bare RuAl(110) surface, surface Ru atom (bonded to 6 Al and 4 Ru, and to F of the adsorbate; level with the adsorbate-free surface's top heavy atom) beside intact adsorbed MoF6, at a coverage of 1.00/nm² by r²SCAN ΔSCF on r²SCAN+rVV10 geometries (remark: its lab check passed, but had no case like this; partly dissociated, with a bond stretched by over 18%; at best metastable, as a reacted form is lower) → Ru 3d5/2 relative binding energy (substrate line set to zero) -0.05 eV, initial-state contribution to the substrate-referenced ruthenium 3d5/2 binding-energy shift 0.06 eV, screening component of the substrate-referenced ruthenium 3d5/2 binding-energy shift -0.11 eV
clean Co(0001), Ru atom (in C10H9Ru; bonded to 10 C) of reacted RuCp2 (split into C10H9Ru (on Co) and H (on Co)), at a coverage of 1.19/nm² by r²SCAN ΔSCF on r²SCAN+rVV10 geometries (remark: not checked against measurements; other products may be lower; less sure for a transition metal in a compound) → core-level Ru 3d5/2 binding-energy shift (relative to Ru bonded to 10 C in gaseous RuCp2, after adding the adsorbate-free surface's work function) -0.23 eV, initial-state part of the Ru 3d5/2 shift (relative to Ru bonded to 10 C in gaseous RuCp2, after adding the adsorbate-free surface's work function) 1.93 eV, final-state (screening) part of the Ru 3d5/2 shift (relative to Ru bonded to 10 C in gaseous RuCp2, after adding the adsorbate-free surface's work function) -2.16 eV
clean W(110), Ru atom (bonded to 6 C, and to 3 W of the surface) of intact adsorbed RuCp2, at a coverage of 0.88/nm² by RPBE ΔSCF on r²SCAN+rVV10 geometries (remark: not checked against measurements; partly dissociated, with a bond stretched by over 18%; less sure for a transition metal in a compound) → core-level Ru 3d5/2 binding-energy shift (relative to Ru bonded to 10 C in gaseous RuCp2, after adding the adsorbate-free surface's work function) -0.99 eV